We ran r2SCAN+rVV10 on Cl6Cs2CuGa (#225) and found that its magnetic moment per atom is 0.0 μ_B/atom.
When Nb9Ti7 (#215) is calculated with DFT-r2SCAN, the volumetric mass density is 6.84 g cm⁻³, the E_hull (compound itself excluded from the hull) is 34 meV per atom, the cohesive energy per atom is 5.63 eV atom⁻¹ and the Fermi-level density of states is 1.33 per eV per atom.